First-principles data

BiSb3S3Te3 (space group Pm) was studied in r2SCAN+D3(BJ), where its ΔH_f equals -0.2 eV/atom.
Within DFT-LDA, VMo2 (space group I4/mmm) (remark: doubtful: it includes the strain energy of another functional's geometry) is found to have a ΔH_f of -0.1 eV/atom.
FeCo4 (space group P-3m1, No. 164) was studied in r²SCAN, where its ΔH_f equals 0.0 eV/atom.
Within rev-vdW-DF2, Y4AuAl3 (space group P4/mmm) (remark: doubtful: it includes the strain energy of another functional's geometry) is found to have a ΔH_f of -0.6 eV/atom.